Calculated properties

DFT (PBEsol) run on GeSnPCl (R3m, No. 160), (112̄0) slab, 3.9-Å-thick slab finished: ionization potential (IP) = 4.51 eV
DFT (PBEsol) run on Mg2Zn5O7 (R3m), Ag substituting for Mg (site 2 of 2), 1 in 6 finished: a-axis lattice constant = 3.236 Å, unit-cell edge length c = 55.33 Å, avg. dopant–NN distance (4 neighbors) = 2.191 Å, relative variation of the volume per atom = 1.226 %